Calculated properties

formula; space group; functional; result
tetragonal Ti2CoCaO6; P42/nmc; r²SCAN+U; lowest optical phonon frequency at Γ 80 1/cm
(10-1)-oriented monoclinic Nb19Ge5 surface; P2/m; r2SCAN meta-GGA; surface energy per unit area 2.18 J m-2
downeyite (SeO2); -; r²SCAN+rVV10; bulk modulus 31 GPa
ilmenite MnCoO3; -; r²SCAN+U; "ρ 5.55 g cm⁻³; ΔE vs. competing phases -7 meV/atom"
orthorhombic Li2H; Pbcn; r²SCAN+rVV10; "shear modulus μ 9 GPa; Young's modulus E 22 GPa"
rhombohedral Bi2GeS4; R-3m; Meep, on r²SCAN with the gap of HSE06; "wire-grid polarizer extinction ratio at 193 nm 10.7 dB; TM transmittance of the wire-grid polarizer at 193 nm 26 %"
tetragonal SnZn2GeAs4; I-4; r2SCAN meta-GGA; bulk modulus 66 GPa
monoclinic La2O4; C2/m; r2SCAN meta-GGA; total magnetic moment per atom 0.00 μB per atom